non-crystalline In-Ga oxide of metal composition In:Ga = 1:5, O atom (bonded to 2 Ga; to 1 In and 2 Ga without the defect; 2.03 Å from the defect) at an O vacancy (charge +2; the missing O was bonded to 1 In and 2 Ga; nearest metals Ga at 2.1 Å, Ga at 2.3 Å, In at 2.4 Å, Ga at 3.1 Å and Ga at 3.2 Å) | LAK on r²SCAN geometries (remark: such values missed their lab check; a learned potential made the glass; includes a lasting rearrangement of the glass) | ¹⁷O quadrupole coupling constant (C_Q) 3.76 MHz
HfO₂(1̄11) (monoclinic, chlorinated surface, 9.2 Cl/nm²), ligand transfer Cl* + Si(CH3)3(NMe2) → NMe2* + SiCl(CH3)3, which hands NMe2 to a top Hf atom (originally bonded to 4 O and 3 Cl), 1.31 nm² cell | rev-vdW-DF2//r²SCAN+rVV10 (remark: r2SCAN+rVV10 missed its lab check on barriers; a far lower form of the product probably exists; a higher saddle may lie on the way; includes the strain of a crowded layer) | E_TS − E_products(ads) 1.21 eV
fluorite CaF₂, O_F–V_F, in its lowest form at each charge | DFT-HSE06 (remark: not checked against measurements) | (0/1-) thermodynamic transition level above the valence band edge 8.23 eV | d(E_T − E_V)/dp, 0/-1 level 32 meV/GPa | rate of change with pressure of E_C − E_T for the (0/-1) level 44 meV/GPa
α-cristobalite SiO₂(101) with a single-silanol density of 4.9 nm⁻², band of the Hf-O stretch of OH bonded to Hf (mixed with the bend of OH bonded to Hf; the 3rd highest in wavenumber of 3 such; 2 modes per cell) at the reacting site before the step Hf-O-H* + AlMe3 → Hf-O-AlMe2* + CH4 (earlier: HfCl4 binds at O-H and loses Cl as HCl, then H2O replaces the grafted group's Cl with OH, releasing HCl (three times)), 1.6 nm² cell | rev-vdW-DF2 (remark: such values missed their lab check in r2SCAN+rVV10) | mean harmonic wavenumber weighted by IR intensity 531 cm^-1
gas-phase protolysis Al(CH₃CH(CH₃)O)(CH₃)₂ + CH₃CH₂OH → Al(CH₃CH(CH₃)O)(CH₃CH₂O)(CH₃) + CH₄ | ωB97X-D3(BJ) | ΔS_rxn at 298 K and 1 bar -43.5 J/(mol K) | ΔZPE of reaction 1.1 kJ/mol
NH₂/NH-terminated a-Si₃N₄ (4.3 NH₂ nm⁻², 4.3 NH nm⁻²), etch step (*N)2SiF2 + HF(g) + NH3(g) → (*N)SiF3 + *NH + NH3(g) (HF breaking the Si-N back bond, with NH3 as the proton's relay; once the site has reacted with 1 HF), at the Si that starts bonded to F at 1.59, F at 1.60, N at 1.71 and N at 1.73 Å, whose 1.71 Å bond breaks, 1.16 nm² cell | r²SCAN+rVV10 (remark: not checked against measurements; its edge-sharing tetrahedra may be unusually reactive; one patch of a glass that a learned potential made; one site of one small amorphous model; the surface is metastable, as it has a lower form) | ΔE (separated reactants → separated products) -0.97 eV | ΔE (separated reactants → adsorbed products) -1.28 eV
polar orthorhombic (Pca21) ZrO2, (011) film at 0% biaxial strain, uniform polarization reversal with oxygen crossing the cation planes, through Pbcm | r²SCAN+rVV10 (remark: not checked against measurements) | switching barrier E_b 132.3 meV per formula unit | P_sp (half the switching charge along c) 66.5 μC/cm² | spontaneous polarisation normal to the film surface, P_s,⊥ 46.9 μC/cm²
clean Mo(110), band of the antisymmetric Ru-C stretch of CH2 bonded to C and Ru (2 modes per cell) at the reacting site after the step Ru(dmbd)(CO)3 → Ru(dmbd)(CO)2* + CO* (dmbd = 2,3-dimethylbutadiene), 1.1 nm² cell | rev-vdW-DF2 (remark: the product may have lower forms) | bond length averaged over the stretching bonds 2.227 Å
HfS2 (P-3m1) with P on 2.08% of the S sites (6.2×10²⁰ cm⁻³), bulk layered crystal, periodic array of neutral dopants, at the undoped r2SCAN+rVV10 lattice, no spin-orbit coupling | LAK on r²SCAN+rVV10 geometries (remark: not checked against measurements; one dopant per cell can't show mixed charge states) | number of mobile carriers per dopant in the bands of the host 0.00
pristine am-Al₂O₃ surface, surface O atom (bonded to 4 Al; 2.6 Å below the adsorbate-free surface's top heavy atom; one of 2 alike) beside reacted GaMe3 (split into C2H6Ga (on O) and CH3 (on Al)), coverage 0.90 per nm² | r²SCAN on r²SCAN+rVV10 geometries (remark: one small patch, and a learned potential made the glass; other products may be lower) | ground-state Bader charge of O -1.69 e | Bader charge on O in the core-hole state, including the charge of the hole -0.98 e | highest minus lowest initial-state O 1s core-level shift (CLS) among like atoms 0.19 eV
clean Co(0001), surface Co atom (bonded to H and 9 Co, and to O of the adsorbate; 0.1 Å above the adsorbate-free surface's top heavy atom) beside the adsorbed product of the step OMe* → H2C=O* + H* (earlier: OMe is adsorbed alone), coverage 1.19 per nm² | RPBE ΔSCF on r²SCAN+rVV10 geometries (remark: the product may have lower forms; about the mean of a spin-split line) | Co 2p3/2 binding energy shift relative to the substrate peak -0.15 eV
diffusion of N in bulk bcc W | DFT-r2SCAN (remark: this method missed its lab check) | energy of substitutional N relative to the lowest-energy N configuration there 0.93 eV | energy penalty for interstitial occupancy by N relative to its most stable state there 0.00 eV
amorphous Ga-Zn oxide (Ga:Zn = 1:5), Zn atom (neighbours O at 1.75 and 1.76 Å; nearest metal Zn at 2.78 Å; 2.42 Å from the defect) at an O vacancy (charge +2; the missing O was bonded to 4 Zn; nearest metals Zn at 2.3 Å, Zn at 2.4 Å, Zn at 2.6 Å, Zn at 3.3 Å and Zn at 3.4 Å) | DFT-r2SCAN (remark: not checked against measurements; a learned potential made the glass; without the cell's charged background, about 0.2 eV higher per unit of positive charge; with the core hole its sign may differ) | Zn 1s binding energy shift without final-state effects, relative to the Zn average in the defect-free film 2.41 eV | initial-state contribution to the Zn 1s binding energy shift, referenced to the same atom with no defect present 1.76 eV
3C-SiC, Co_Si center, charge +1 | PBEsol (partly with r²SCAN force constants) + T-matrix (remark: not checked against measurements; the defect's scattering is probably a little low; a charged defect's resonance can depend on the cell's size; from a small supercell, whose images affect the defect strongly) | lowest resonant phonon-scattering frequency, sharp or broad, from the scattering phase shifts 6.6 THz
ZnSnO₃ in non-crystalline form, one H2O molecule | transition-state theory on PBE0-D3(BJ) on r²SCAN+rVV10 geometries (remark: not checked against measurements; a learned potential made the glass; may hold only below about 10^5 Pa; for the intact gas, which may also react with the glass; may be too low, as a cell with no path isn't counted; uncertain by an order of magnitude or more; a real film may be far more permeable) | log10 of the molar gas permeability in mol·m⁻¹·s⁻¹·Pa⁻¹ at 25 °C for dilute gas, median from one cell -60.9
(CH3)2NNH2 adsorbed on Ir(111) precovered with 1.9 (MeCp) per nm², 1.61 nm² cell | r²SCAN+rVV10//rev-vdW-DF2 (remark: the same calculation in rev-vdW-DF2 missed its lab check on clean surfaces) | adsorption energy (negative values indicate binding) -1.57 eV
InGaZnO₄ in non-crystalline form, one Kr atom, at one cell's bottleneck, centred 0.84 Å from the nearest atom of the undisturbed glass, closest contact Kr to Zn 2.53 Å, at the transition state | r²SCAN+rVV10 (remark: a learned potential made the glass; bonds of the glass change; the gas only turns or shifts at the saddle; one of the path's saddles is unconfirmed, so the barrier may be too low; a lower path may be missing) | q_Bader(Kr) 0.01 e | maximum host-atom displacement 1.78 Å | E_strain (glass) 3.23 eV
amorphous multicomponent oxide with In, Ga and Zn cations in a mole ratio of 1:4:1, O atom (neighbours Ga at 1.84 Å (which has 4 O), Ga at 1.87 Å (4 O), Ga at 1.88 Å (4 O); 2.55 Å from the defect) at an O vacancy (charge 0; the missing O was bonded to 3 Ga; nearest metals Ga at 1.4 Å, Ga at 1.7 Å, Ga at 2.4 Å, Ga at 3.5 Å and In at 3.6 Å) | HSE06 on r²SCAN geometries (remark: such values missed their lab check; a learned potential made the glass) | ¹⁷O quadrupole coupling constant (C_Q) 5.71 MHz | EFG asymmetry parameter η 0.28
amorphous Ga-Zn oxide (Ga:Zn = 5:1), O atom (bonded to 3 Ga at 1.80 to 1.91 Å), defect-free, quenched sample 7 | DFT-r2SCAN (remark: such values missed their lab check; a learned potential made the glass) | ¹⁷O quadrupole coupling constant (C_Q) 4.85 MHz | EFG asymmetry parameter η 0.59
CO adsorbed on silicon-terminated ZrSi₂(021) (lattice axes c < a < b) | optB88-vdW//rev-vdW-DF2 (remark: the same calculation in rev-vdW-DF2 missed its lab check on binding energies) | adsorption free energy in the harmonic approximation at 200 °C and 10 Pa 0.02 eV | adsorption free energy in the harmonic approximation at 300 °C and 10 Pa 0.25 eV | adsorption free energy in the harmonic approximation at 400 °C and 10 Pa 0.47 eV
non-crystalline In-Ga oxide of metal composition In:Ga = 1:2, In atom (bonded to 5 O; 3.31 Å from the defect) at an O vacancy (charge 0; the missing O was bonded to 3 Ga; nearest metals Ga at 1.6 Å, Ga at 2.0 Å, Ga at 2.1 Å, In at 3.3 Å and Ga at 3.4 Å) | LAK on r²SCAN geometries (remark: such values missed their lab check, which had only other elements; a learned potential made the glass; includes a lasting rearrangement of the glass) | ¹¹⁵In quadrupolar coupling constant C_Q 328 MHz
oxygen vacancy (V_O) in amorphous indium gallium zinc oxide with In:Ga:Zn = 5:1:6, 26 sampled sites that can trap electrons, Fermi level at the conduction band minimum | DFT-HSE06 (remark: a learned potential made the glass; not checked against measurements) | proportion of sites with a stable charge of +2 77 % | proportion of sites with a stable charge of 0 23 %
Si-Ge bond breaking by OH⁻(aq) in SiGe modeled as a SiF₃-Ge(SiH₃)₃ cluster, 3 further explicit waters, etchant at 1 mol/L, associative path | LC-ωPBE-D3(BJ)/SMD//B3LYP-D4 (remark: this method missed its lab check; in ωB97M-V/SMD it lies below a neighboring minimum, so is no barrier from that side) | G(TS4) − G(separated reactants) for H transfer at 25 °C -42.8 kJ/mol | ΔG‡ of TS5 measured from the separated reactants (H-transfer step, 25 °C) -47.6 kJ/mol
cubic ZnSe, N_Se center, charge -1, no free-carrier scattering, 1e20 defects/cm³, 300 K, relaxation-time approximation | HSE06 (partly with r²SCAN force constants) + T-matrix and Boltzmann transport (remark: the same calculation in r2SCAN missed its lab check on dopants that give free carriers; the defect's scattering is probably a little low) | 50% accumulation frequency of the lattice thermal conductivity 1.3 THz | phonon MFP Λ at κ_cum/κ_L = 50% 130 nm